Calculated properties

crystal	space group	case	method	cell volume per atom [A^3/atom]
AgCd2GaTe4	No. 121	-	PET-OMAD-S (machine-learned potential)	32.1
Ra2YMoO6	No. 225	-0.75% biaxial strain in the (001) plane	r2SCAN+rVV10	14.9
CsScGeBr6	No. 149	at 2 GPa	PBEsol	32.6
Ge3Pb6C	No. 160	-	HSE06	31.0
CaHfIrAl	No. 216	-	PBEsol	17.6
Zr2N2O	No. 12	-	r2SCAN	14.7
AgCuTlInSe4	No. 82	-	r2SCAN	26.8
MoSe2	P42/mnm	-	TM	21.1